Compound; Space group; Theory; Result; experiment
orthorhombic PdSbO4; Cmmm, #65; r2SCAN; "density 6.98 g/cm3; formation energy with respect to competing phases 34 meV atom⁻¹; energy of cohesion 4.02 eV atom⁻¹; electronic density of states at the Fermi level N(E_F) 0.19 per eV per atom"; -
tetragonal AgCuGaAlS4; I-4, #82; r2SCAN+rVV10; "density 4.19 g/cm3; formation energy with respect to competing phases 20 meV atom⁻¹; energy of cohesion 4.08 eV atom⁻¹"; -
rhombohedral CaHf31C16N16; R3m, #160; r2SCAN; "density 12.81 g/cm3; formation energy with respect to competing phases 27 meV atom⁻¹; energy of cohesion 7.75 eV atom⁻¹; electronic density of states at the Fermi level N(E_F) 0.18 per eV per atom"; -
orthorhombic Rh2TiSn; Pmma, #51; r2SCAN; "density 9.66 g/cm3; energy of cohesion 5.32 eV atom⁻¹; electronic density of states at the Fermi level N(E_F) 0.542 per eV per atom"; -
trigonal Hf4Ta3Sn2C6; P-3m1, #164; r2SCAN; "density 12.48 g/cm3; formation energy with respect to competing phases 45 meV atom⁻¹; energy of cohesion 7.55 eV atom⁻¹; electronic density of states at the Fermi level N(E_F) 0.23 per eV per atom"; -
monoclinic AuScW2O8; C2/c, #15; r2SCAN; "density 8.10 g/cm3; formation energy with respect to competing phases 68 meV atom⁻¹; energy of cohesion 6.15 eV atom⁻¹"; -
rhombohedral Ba3Sc4O9; R-3, #148; r2SCAN; "density 5.30 g/cm3; formation energy with respect to competing phases -15 meV atom⁻¹; energy of cohesion 6.51 eV atom⁻¹"; -
triclinic GdSnI8O23Cl; P1, #1; r2SCAN+rVV10; "density 5.18 g/cm3; formation energy with respect to competing phases 30 meV atom⁻¹; energy of cohesion 3.26 eV atom⁻¹"; -
orthorhombic Ag2SiTe2Se; Cmc21, #36; r2SCAN+rVV10; "density 5.74 g/cm3; formation energy with respect to competing phases 69 meV atom⁻¹; energy of cohesion 3.26 eV atom⁻¹"; -
Ti13W2O32; C2; r2SCAN+rVV10; "density 4.63 g/cm3; formation energy with respect to competing phases 27 meV atom⁻¹; energy of cohesion 6.83 eV atom⁻¹"; -
hexagonal LiFeIr3Al; P-6, #174; r2SCAN; "density 13.75 g/cm3; formation energy with respect to competing phases 189 meV atom⁻¹; energy of cohesion 5.54 eV atom⁻¹; electronic density of states at the Fermi level N(E_F) 0.48 per eV per atom"; -
trigonal Li2Zr3N4; P3m1, #156; r2SCAN; "density 5.75 g/cm3; formation energy with respect to competing phases 20 meV atom⁻¹; energy of cohesion 5.95 eV atom⁻¹; electronic density of states at the Fermi level N(E_F) 0.14 per eV per atom"; -
cubic Ag3Ga2(AsO4)3; Ia-3d, #230; r2SCAN; "density 6.22 g/cm3; formation energy with respect to competing phases 38 meV atom⁻¹; energy of cohesion 4.10 eV atom⁻¹"; -
monoclinic YCuO2; P21/m, #11; r2SCAN+U; "density 4.93 g/cm3; formation energy with respect to competing phases 48 meV atom⁻¹"; -
monoclinic Sr5O4; C2/m, #12; r2SCAN+rVV10; "density 4.67 g/cm3; formation energy with respect to competing phases 95 meV atom⁻¹; energy of cohesion 4.96 eV atom⁻¹; electronic density of states at the Fermi level N(E_F) 0.07 per eV per atom"; -
monoclinic LiOH·H2O; Pm, #6; r2SCAN+D4; "density 1.56 g/cm3; formation energy with respect to competing phases 20 meV atom⁻¹"; LiOH(H2O) (monoclinic, C2/m): density = 1.51 g/cm³